Computed values

| Crystal | Symmetry | System | Functional | Longest distance from Co to its first shell of neighbours [Å] | Strain normal to the (001) plane [%] |
|---|---|---|---|---|---|
| Tl6Co5Mn | Cmmm, No. 65 | biaxial ε_∥ = +1%, (001) plane | DFT-PBEsol | 3.193 | -1.249 |
| NiPdCo | Imm2, No. 44 | biaxial ε_∥ = +0.8%, (001) plane | DFT-PBEsol | 2.689 | -0.721 |